Formula	Space group	System	Method	Result
gallium scandium aluminum nitride Ga4ScAlN6	#8	uniaxial [001] strain of -3.6%	r2SCAN+D3(BJ)-ATM	CBM effective mass 0.24 mₑ
Hf-V compound Hf2V	#164	-	GGA-PBE	average DOS within approximately ±0.2 eV of the Fermi level 1.037 states/eV per atom
cadmium tin selenide CdSnSe2	#166	-	r2SCAN+rVV10	computed band gap 0.2 eV
cesium potassium oxide CsKO	#216	+1.6% (111) biaxial strain, out-of-plane dimension fixed	PBE+D3(BJ)	energy difference ΔE with respect to the unstrained lattice 2.055 meV per atom; average in-plane stress (tensile positive) 0.782 GPa